First-principles data

We ran HSE06 (partly with r2SCAN force constants) + T-matrix and Boltzmann transport on P on O's site in bixbyite In2O3 (Ia-3) (charge +5, P relaxed off the site, like an interstitial beside a vacancy, no free-carrier scattering, 1e20 defects/cm³) (remark: the same calculation in r2SCAN missed its lab check on dopants that give free carriers; the defect's scattering is probably a little low; may not be converged in the phonon mesh; rough, as an atom is too loosely held to be harmonic) and found that its lattice thermal conductivity reduction at 300 K is 55 % and its excess thermal resistivity at 300 K is 97 m K/kW.
When Zn on Al's site in wurtzite AlN (P63mc) (charge -1, no free-carrier scattering, 1e20 defects/cm³, averaged over directions) is calculated with HSE06 (partly with r2SCAN force constants) + T-matrix and Boltzmann transport (remark: the same calculation in r2SCAN missed its lab check on dopants that give free carriers; the defect's scattering is probably a little low), the lattice thermal conductivity reduction at 300 K is 51 % and the excess thermal resistivity at 300 K is 3.1 m K/kW.
We ran HSE06 (partly with r2SCAN force constants) + T-matrix and Boltzmann transport on a substitutional In impurity (InGe) in diamond-cubic Ge (1×10²⁰ cm⁻³ of defects in the -1 charge state, neglecting phonon-carrier scattering) (remark: the same calculation in r2SCAN missed its lab check on dopants that give free carriers) and found that its lattice thermal conductivity reduction at 300 K is 28 % and its excess thermal resistivity at 300 K is 5.9 m K/kW.
We ran r2SCAN + T-matrix and Boltzmann transport on the Fe interstitial (Fe_i) in 4H-SiC (4H phase, 1 × 10^20 cm^-3 of defects with charge -2, ignoring scattering by free carriers, mean over crystal directions) (remark: this method missed its lab check on dopants that give free carriers; the defect's scattering is probably a little low) and found that its lattice thermal conductivity reduction at 300 K is 55 % and its excess thermal resistivity at 300 K is 2.8 m K/kW.
When the Cu interstitial (Cu_i) in zinc-blende BP (1×10²⁰ cm⁻³ of defects in the +1 charge state, neglecting phonon-carrier scattering) is calculated with r2SCAN + T-matrix and Boltzmann transport (remark: this method missed its lab check on dopants that give free carriers), the lattice thermal conductivity reduction at 300 K is 60 % and the excess thermal resistivity at 300 K is 3.2 m K/kW.
When Ge on Si's site in diamond cubic Si (Fd-3m) (neutral, 1e20 defects/cm³) is calculated with r2SCAN + T-matrix and Boltzmann transport (remark: this method missed its lab check), the lattice thermal conductivity reduction at 300 K is 38 % and the excess thermal resistivity at 300 K is 3.8 m K/kW.
When Mg on In's site in ZnInGaO4 (R3m) (ordered model, charge -1, no free-carrier scattering, 1e20 defects/cm³, averaged over directions) is calculated with r2SCAN + T-matrix and Boltzmann transport (remark: this method missed its lab check on dopants that give free carriers; the defect's scattering is probably a little low; the real, disordered material conducts heat much less well; probably a little high, from the phonon mesh), the lattice thermal conductivity reduction at 300 K is 8.0 % and the excess thermal resistivity at 300 K is 3.5 m K/kW.
When the Al interstitial (Al_i) in magnesium oxide (MgO) (Fm-3m) (1×10²⁰ cm⁻³ of defects in the +3 charge state, neglecting phonon-carrier scattering) is calculated with r2SCAN + T-matrix and Boltzmann transport (remark: this method missed its lab check on dopants that give free carriers; the defect's scattering is probably a little low), the lattice thermal conductivity reduction at 300 K is 41 % and the excess thermal resistivity at 300 K is 13 m K/kW.